Rb2PtTeSe in Imm2, no. 44 was studied in r²SCAN+rVV10, where its theoretical direct band gap equals 1.75 eV and its bandgap calculated with spin–orbit coupling (SOC) equals 1.13 eV.
cesium hexafluorostannate(IV) (Cs2SnF6) in P-3m1, no. 164 was studied in r²SCAN, where its electron effective mass equals 0.68 m₀.
Within r²SCAN, Zr3PdPt2InAl2 in Amm2, no. 38 is found to have a 450 nm reflectance of 51 %, a 550 nm reflectance of 57 %, a 633 nm reflectance of 59 % and a 650 nm reflectance of 58 %.
KNiCoCl6 in P312 was studied in r²SCAN+U+rVV10 shifted to the HSE06 gap, where its long-wavelength refractive index equals 1.87, its ε_∞ equals 3.50, its real refractive index (589 nm) equals 1.95, its zero-frequency electronic birefringence Δn(0) equals 0.065, its optical birefringence at 589 nm equals 0.088 and its V-number equals 14.
Within r²SCAN, Th2Zn17-type Y2Fe17N3 (remark: metallic, and in good metals electrons carry most of the heat) is found to have a Pugh's ratio B/G of 1.76, a speed of longitudinal sound waves of 6.20 km s⁻¹, a v_t of 3.53 km s⁻¹, an average sound velocity of 3.92 km s⁻¹, a θ_Debye of 503 K and a lower limit of lattice thermal conductivity of 1.4 W m⁻¹ K⁻¹.
Within r²SCAN, Sc6FeGa2 in P-62m, no. 189 is found to have an electron occupation of the 3d subshell per scandium atom of 1.8, a mean energy of the filled scandium 3d states measured from the Fermi level of -1.27 eV, an electron occupation of the 3d subshell per iron atom of 6.8, a mean energy of the filled iron 3d states measured from the Fermi level of -2.22 eV, an electron occupation of the 4s subshell per gallium atom of 1.3 and a mean energy of the filled gallium 4s states measured from the Fermi level of -6.21 eV.
Sc3PdSe in Cmcm, no. 63 was studied in r²SCAN, where its theoretical bandgap equals 0.00 eV.
Within r²SCAN + SOC, Al(TeO3)F in P21/c, no. 14 is found to have a spin splitting of the valence band of 0.00 meV, a k-linear spin-splitting coefficient of the valence band of 0.00 eV Å, a conduction-band spin splitting of 0.00 meV and a spin-splitting coefficient α for conduction electrons of 0.00 eV Å.